Ag1 Pb1 Sc4 in P-6m2, no. 187; DFT (PBEsol); computed electronic band gap 0.0 eV
Al2 C2 Ti3 V1 in P3m1, no. 156, biaxially strained by +1% in the (0001) plane; r2SCAN meta-GGA; computed electronic band gap 0.0 eV
TaVSe5 in I4mm, at 4 GPa; vdW-DF-cx; computed electronic band gap 0.0 eV
Ge4SSe2Te in Pm, +1% biaxial strain in the (001) plane; HSE06@PBE; computed electronic band gap 1.2 eV
rhombohedral GeTe; DFT (PBEsol); computed electronic band gap 0.4 eV [measured: optical gap = 0.8 eV (crystalline, approximate absorption edge, probably Burstein-shifted above the true gap)]
Ba6SiGeO10 in I-42m; HSE06@PBE; computed electronic band gap 5.0 eV
TaNbO5 in I4mm; HSE06 hybrid DFT; computed electronic band gap 2.6 eV
Ge1 Mg1 O4 Zn2 in P3m1, no. 156, using the MgCdZn₂O₄ cell parameters; HSE06 hybrid DFT; computed electronic band gap 2.0 eV
Ge1 Hf1 O8 Si1 Zr1 in I-4m2, no. 119; HSE06@PBE; computed electronic band gap 6.9 eV
Lu1 O7 Sc1 Si2 in C2, no. 5, ε_biax = +3.6% in the (100) plane, all other strains zero; DFT (PBEsol); computed electronic band gap 4.3 eV
ordered Sn₀.₃₁₂₅Ge₀.₄₃₇₅Si₀.₂₅ in P3m1, no. 156; SCAN; computed electronic band gap 0.0 eV
ordered In₀.₅Ga₀.₅Se, freestanding sheet; r2SCAN meta-GGA; computed electronic band gap 1.9 eV